Computed values

PBEsol gives Hf<sub>2</sub>HgBBi<sub>2</sub> (C2/m) a volumetric mass density of 11.73 g/cm^3, an energy relative to the most stable decomposition products of 63 meV/atom and a N(E<sub>F</sub>) of 0.31 per eV per atom.

r2SCAN predicts that Pd2AlBi (P4/nmm) has a volumetric mass density of 9.77 g/cm^3, an energy relative to the most stable decomposition products of 70 meV/atom, an energy of cohesion of 4.07 eV atom⁻¹ and a N(E<sub>F</sub>) of 0.35 per eV per atom.

r2SCAN gives L12 YPt3 (Pm-3m) a volumetric mass density of 16.28 g/cm^3, an energy relative to the most stable decomposition products of -59 meV/atom, an energy of cohesion of 6.33 eV atom⁻¹ and a N(E<sub>F</sub>) of 0.72 per eV per atom.

r²SCAN+rVV10 predicts that Ru<sub>4</sub>Ga<sub>3</sub>As<sub>3</sub> (C222) has a volumetric mass density of 9.16 g/cm^3 and an energy of cohesion of 4.85 eV atom⁻¹.

r²SCAN+rVV10 gives Na<sub>3</sub>C<sub>7</sub>H<sub>2</sub> (P321) a volumetric mass density of 2.03 g/cm^3, an energy relative to the most stable decomposition products of 50 meV/atom, an energy of cohesion of 5.22 eV atom⁻¹ and a N(E<sub>F</sub>) of 0.13 per eV per atom.

LDA gives Pt<sub>5</sub>Si<sub>4</sub> (P2<sub>1</sub>/m) a volumetric mass density of 13.52 g/cm^3, an energy relative to the most stable decomposition products of 21 meV/atom and a N(E<sub>F</sub>) of 0.26 per eV per atom.

r2SCAN predicts that CsBa<sub>2</sub>AlO<sub>4</sub> (P2<sub>1</sub>3) has a volumetric mass density of 5.47 g/cm^3 and an energy of cohesion of 5.18 eV atom⁻¹.

r²SCAN+rVV10 predicts that TlGeCl3 (R3m) has a volumetric mass density of 4.28 g/cm^3 and an energy of cohesion of 3.12 eV atom⁻¹.

r2SCAN predicts that BeZr<sub>2</sub>SiTe<sub>2</sub> (P-4m2) has a volumetric mass density of 5.76 g/cm^3, an energy relative to the most stable decomposition products of 353 meV/atom, an energy of cohesion of 4.64 eV atom⁻¹ and a N(E<sub>F</sub>) of 0.32 per eV per atom.

r²SCAN+rVV10 predicts that In<sub>2</sub>Se<sub>2</sub>S (R3m) has a volumetric mass density of 5.30 g/cm^3, an energy relative to the most stable decomposition products of 1 meV/atom and an energy of cohesion of 3.46 eV atom⁻¹.

r2SCAN predicts that ScGe<sub>2</sub> (Cmcm) has a volumetric mass density of 5.72 g/cm^3, an energy relative to the most stable decomposition products of 21 meV/atom, an energy of cohesion of 4.50 eV atom⁻¹ and a N(E<sub>F</sub>) of 0.37 per eV per atom.

r²SCAN+rVV10 predicts that Th<sub>13</sub>O<sub>14</sub>Te<sub>12</sub> (I4/mmm) has a volumetric mass density of 9.58 g/cm^3, an energy relative to the most stable decomposition products of 5 meV/atom and an energy of cohesion of 6.94 eV atom⁻¹.

When Be3N2 (P63/mmc) is measured, the density is 2.71 g/cm³ (β, hexagonal, theoretical density). r2SCAN predicts that Be3N2 (P63/mmc) has a volumetric mass density of 2.70 g/cm^3, an energy relative to the most stable decomposition products of 31 meV/atom and an energy of cohesion of 5.38 eV atom⁻¹.

r²SCAN+U+rVV10 gives Cu<sub>5</sub>TaO<sub>6</sub> (C2/c) a volumetric mass density of 6.96 g/cm^3.

r2SCAN gives Pr2Ru3Ge5 (P4/mnc) a volumetric mass density of 8.67 g/cm^3, an energy relative to the most stable decomposition products of -5 meV/atom and a N(E<sub>F</sub>) of 0.31 per eV per atom.

In experiments on GeS (Pnma), the density is 4.24 g/cm³ (orthorhombic, single crystal, calculated from X-ray cell) and the cohesive energy is 715 kJ/mol, or 3.71 eV per atom (heats of formation). r²SCAN+rVV10 predicts that orthorhombic GeS has a volumetric mass density of 4.17 g/cm^3, an energy relative to the most stable decomposition products of 39 meV/atom and an energy of cohesion of 3.83 eV atom⁻¹.

r2SCAN predicts that Zr<sub>2</sub>OsPd<sub>2</sub>Hg<sub>2</sub> (I4/mmm) has a volumetric mass density of 12.56 g/cm^3, an energy of cohesion of 4.54 eV atom⁻¹ and a N(E<sub>F</sub>) of 0.50 per eV per atom.

r²SCAN0 gives Ba<sub>16</sub>InZr<sub>3</sub>O<sub>24</sub> (P1) a volumetric mass density of 6.17 g/cm^3.

r2SCAN predicts that SrCo7Si3 (P4/nmm) has a volumetric mass density of 6.31 g/cm^3, an energy relative to the most stable decomposition products of 3 meV/atom, an energy of cohesion of 4.74 eV atom⁻¹ and a N(E<sub>F</sub>) of 0.36 per eV per atom.

r²SCAN+U predicts that LaMnSbO<sub>6</sub> (P312) has a volumetric mass density of 5.74 g/cm^3 and an energy relative to the most stable decomposition products of -44 meV/atom.

r2SCAN gives CsBaSr<sub>2</sub>Mg<sub>7</sub>Al<sub>9</sub>N<sub>16</sub> (P1) a volumetric mass density of 3.98 g/cm^3, an energy relative to the most stable decomposition products of 63 meV/atom and an energy of cohesion of 4.72 eV atom⁻¹.

r2SCAN predicts that Ti<sub>4</sub>C<sub>3</sub>Cl (P6<sub>3</sub>/mmc) has a volumetric mass density of 4.66 g/cm^3, an energy relative to the most stable decomposition products of 114 meV/atom, an energy of cohesion of 6.42 eV atom⁻¹ and a N(E<sub>F</sub>) of 0.42 per eV per atom.

r2SCAN gives ThAg<sub>35</sub> (P-6m2) a volumetric mass density of 10.36 g/cm^3, an energy relative to the most stable decomposition products of 45 meV/atom, an energy of cohesion of 2.92 eV atom⁻¹ and a N(E<sub>F</sub>) of 0.33 per eV per atom.

r2SCAN predicts that CaLuTl<sub>2</sub> (P4/mmm) has a volumetric mass density of 9.64 g/cm^3, an energy relative to the most stable decomposition products of 21 meV/atom, an energy of cohesion of 3.05 eV atom⁻¹ and a N(E<sub>F</sub>) of 0.53 per eV per atom.

In the lab, TiGe2 (Fddd) shows a density of 6.69 g/cm³ (TiSi2 type, X-ray). r2SCAN predicts that C54 TiGe<sub>2</sub> (Fddd) has a volumetric mass density of 6.76 g/cm^3, an energy relative to the most stable decomposition products of 48 meV/atom, an energy of cohesion of 4.53 eV atom⁻¹ and a N(E<sub>F</sub>) of 0.33 per eV per atom.

r2SCAN gives CaCd<sub>2</sub>Zn<sub>3</sub> (Cmmm) a volumetric mass density of 6.41 g/cm^3, an energy relative to the most stable decomposition products of 47 meV/atom, an energy of cohesion of 1.65 eV atom⁻¹ and a N(E<sub>F</sub>) of 0.35 per eV per atom.

r2SCAN gives Ta<sub>2</sub>WO<sub>8</sub> (Cmmm) a volumetric mass density of 8.62 g/cm^3 and an energy of cohesion of 7.03 eV atom⁻¹.

r²SCAN+rVV10 gives CrV<sub>5</sub>F<sub>24</sub> (P-1) a volumetric mass density of 3.53 g/cm^3, an energy relative to the most stable decomposition products of 36 meV/atom and an energy of cohesion of 4.72 eV atom⁻¹.

r²SCAN+rVV10 predicts that ordered AlAs<sub>0.2</sub>P<sub>0.8</sub> (Cmc2<sub>1</sub>) has a volumetric mass density of 2.65 g/cm^3, an energy relative to the most stable decomposition products of 7 meV/atom and an energy of cohesion of 4.29 eV atom⁻¹.

r²SCAN+U gives Rb<sub>12</sub>AgU<sub>5</sub>Br<sub>36</sub> (P-1) a volumetric mass density of 4.29 g/cm^3 and an energy relative to the most stable decomposition products of 11 meV/atom.

r²SCAN+rVV10 gives ordered In<sub>0.5</sub>Al<sub>0.5</sub>F<sub>2</sub> (P4/mbm) a volumetric mass density of 4.50 g/cm^3 and an energy of cohesion of 4.85 eV atom⁻¹.

r2SCAN gives AgAu<sub>2</sub> (Immm) a volumetric mass density of 15.93 g/cm^3, an energy relative to the most stable decomposition products of 4 meV/atom, an energy of cohesion of 3.30 eV atom⁻¹ and a N(E<sub>F</sub>) of 0.25 per eV per atom.